Computed values

Task: estimate the DD-r²SCANH result for In2BiSbS2 [Cm] (-3% uniaxial strain along [010], other dimensions held).
Answer: calculated smallest direct gap 1.517 eV

Task: estimate the r²SCAN+D3(BJ) result for dimagnesium silicate [Cmc2_1] (at p = 15 GPa).
Answer: calculated band gap 6.5 eV
Experiment gives Mg2SiO4 (forsterite, Pnma) at ambient pressure an optical gap of 7.5 eV (single crystal, onset of absorption, possibly excitonic, band gap may be higher, optical transmission).

Q: What does HSE give for SnPbHf2O6 [R3m] (remark: doubtful: it includes the strain energy of another functional's geometry)?
A: The energy of mixing from PbHfO3 and SnHfO3 in the R3c structure is 1.421 meV/atom.

Task: estimate the rVV10 result for NbV2Au3 [P4/mmm].
Answer: volume 17 Å³/atom

Task: estimate the GGA-PBEsol result for Cd5Zn [P-6m2].
Answer: density of states within about 0.2 eV of the Fermi level 0.253 states/eV per atom, Drude plasma energy (mean over directions) 7.103 eV, Drude plasma energy (in the basal plane) 6.819 eV, Drude plasma energy (along c) 7.640 eV, resistivity times mean free path, ρλ (mean over directions) 12.85 10⁻¹⁶ Ω m² and resistivity times mean free path, ρλ (in the basal plane) 13.29 10⁻¹⁶ Ω m²

Task: estimate the vdW-DF-cx result for Zn2CdGe3As6 [C2].
Answer: density of states within about 0.4 eV of the Fermi level 0.139 states/eV per atom

Q: What does HSE give for wolframite-type magnesium wolframate (shear strain of +1.12% between the [100] and [010] directions)?
A: The calculated smallest direct gap is 4.938 eV.
Experimentally, unstrained MgWO4 (wolframite, P2/c) has a band gap of 4.06 eV (direct, optical absorption).

Task: estimate the HSE12s result for Ta2W4Nb [R-3m].
Answer: density of states within about 0.2 eV of the Fermi level 0.585 states/eV per atom

Task: estimate the DFT-LDA result for Ba2PbSrO4 [Cmmm].
Answer: formation energy -2.5 eV/atom

Q: What does HSEsol give for LaY3 [P-6m2] (fixed LaSc3 cell) (remark: doubtful: the k-mesh, or the interpolation on it, may be too coarse)?
A: The density of states within about 0.2 eV of the Fermi level is 1.290 states/eV per atom and the mean Fermi velocity is 2.618 10⁵ m/s.

Q: What does SevenNet-l3i5 (machine-learned potential) give for Pd2Ni [I4/mmm] (remark: doubtful: it relaxed to a cell whose proportions differ from the given one's by over 8%)?
A: The shear modulus (Hill average) is 62.78 GPa, the Young's modulus (Hill average) is 169.4 GPa, the elastic constant C11 is 233.9 GPa, the elastic constant C12 is 134.8 GPa, the elastic constant C13 is 181.3 GPa and the elastic constant C33 is 247.5 GPa.

Q: What does vdW-DF-C09 give for In2B3P4As [R3m] (remark: doubtful: it includes the strain energy of another functional's geometry)?
A: The formation energy is 0.1 eV/atom.

Task: estimate the PET-OMat-S (machine-learned potential) result for Au3AgZn4 [R-3m] (+3.38% shear strain between [0001] and [11-20]) (remark: without LO-TO splitting).
Answer: highest zone-center phonon 152 cm-1

Task: estimate the r²SCAN+SOC result for SnHg4Se4Te [I-4m2] (remark: doubtful: it includes the strain energy of another functional's geometry).
Answer: formation energy -0.2 eV/atom

Task: estimate the HSE result for SrZn2Cl6 [C2/m].
Answer: calculated band gap 5.9 eV

Q: What does DFT-LDA give for La2Y2Pt2O [I4/mmm]?
A: The calculated band gap is 0.0 eV.

Task: estimate the r²SCAN result for Pb2SrS3 [Immm] (remark: without LO-TO splitting).
Answer: highest zone-center phonon 217 cm-1

Task: estimate the HSE12s result for ZrSnNi4 [F-43m] (at p = 2.5 GPa).
Answer: volume 13 Å³/atom

Q: What does GGA-PBEsol give for Ge5Pb3C6 [Cm]?
A: The lowest optical phonon at the zone centre (negative if imaginary) is 12.34 cm⁻¹.

Task: estimate the r²SCAN result for Nb3B4 [Immm] (biaxial ε_∥ = -1.6%, (100) plane) (remark: without LO-TO splitting).
Answer: highest zone-center phonon 801 cm-1

Task: estimate the HSE result for Sc4PSe3 [Pm-3m] (biaxial ε_∥ = +2%, (111) plane).
Answer: volume 20 Å³/atom

Task: estimate the CHGNet 0.3.0+D3(BJ) (machine-learned potential) result for W4S5Se3 [P3m1] (at 1 GPa).
Answer: lowest optical phonon at the zone centre (negative if imaginary) 12.34 cm⁻¹

Task: estimate the PET-OMat-S (machine-learned potential) result for YCuS2 [P2/m] (remark: without LO-TO splitting).
Answer: highest zone-center phonon 323 cm-1

Q: What does HSE give for SrFe2S4 [I4/m]?
A: The density is 3.264 g/cm³, the mean distance to the nearest neighbour is 2.369 Å, the lattice constant a is 7.660 Å, the lattice constant c is 5.679 Å and the mean distance from the Sr site to its 12 nearest neighbours is 3.630 Å.